Computed values

[HSE06] Ga₂GeTe(110) surface [I4̄2d, tetragonal], terminated by Ga over GeTe, from the bulk band edges: ionization potential = 4.9 eV
[r2SCAN+rVV10] Y₂AgAuS₄(112̄0) surface [P6̄m2, hexagonal], terminated by Y₂AgAuS₄ over Y₂AgAuS₄, from the bulk band edges: ionization potential = 5.5 eV